With r2SCAN, we obtain for rhombohedral Y₂V₂Co₁₅ in R3̄m, #166 a spin polarisation at Fermi level of -51 %.